DFT results

Pd2Ba3Ge4 (C2/m), (110) surface, 15.9 Å film | DFT-r2SCAN | work function: 2.96 eV
ZnCa (Pm-3m), (110) surface, 10.2 Å film | r²SCAN+rVV10 | surface energy: 0.83 J/m²